Simulation summary

1. SnSi$_6$C$_7$ (R3, #146), N substitutional on C (next to 3 Si), 14.3% N: GFN1-xTB (tight binding) computed largest eigenvalue gap in the neighborhood of the Fermi level 1.575 eV, computed gap between the highest occupied and lowest unoccupied levels 0.000 eV